{"formula": "a-Al₂O₃ (7.2 OH/nm²)", "case": "Cl atom (bonded to Ti; one of 4 alike) of intact adsorbed TiCl4, areal coverage of 0.90 per square nanometer", "xc": "PBEsol ΔSCF on r2SCAN+rVV10 geometries", "remark": "not checked against measurements; one small patch, and a learned potential made the glass; the surface is metastable, as it has a lower form", "Cl 2p3/2 core-level shift (CLS) from the line of Cl bound to Ti in gas-phase TiCl₄ [eV]": -2.43}
{"formula": "bare (0001)-oriented ruthenium surface", "case": "Cl atom (in Cl3OW; bonded to W, and to Ru of the surface) of reacted WOCl4 (split into Cl3OW (on Ru) and Cl (on Ru)), areal coverage of 0.99 per square nanometer", "xc": "r2SCAN ΔSCF on r2SCAN+rVV10 geometries", "remark": "not checked against measurements; other products may be lower", "Cl 2p3/2 core-electron binding energy shift (ΔCEBE) relative to Cl bound to W in an isolated WOCl₄ molecule once the adsorbate-free substrate's work function is added [eV]": -1.87, "initial-state Cl 2p3/2 chemical shift referenced to W-bonded Cl in the free WOCl₄ molecule, after adding the surface's pre-adsorption work function [eV]": 0.61, "final-state effect on the Cl 2p3/2 core-electron binding energy shift from Cl bonded to W in gaseous WOCl₄, with energy scales aligned by adding the adsorbate-free surface's work function [eV]": -2.48}